First-principles data

| Compound | System | Method | Remark | Smallest bond length d(Hf–O) [Å] | Largest bond length d(Hf–O) [Å] | Surface–adsorbate Hf–N bond length [Å] |
|---|---|---|---|---|---|---|
| hydroxylated (1̄11) face of monoclinic-phase HfO₂ bearing 2.3 terminal and 2.3 bridging OH groups per square nanometer | surface Hf atom (bonded to 6 O, and to N of the adsorbate; 2.0 Å below the adsorbate-free surface's top heavy atom) beside intact adsorbed SiH2(NMe2)2, coverage 0.76 × 10¹⁴ cm⁻² | r²SCAN+rVV10 | a bond of the surface opens | 1.99 | 2.32 | 2.44 |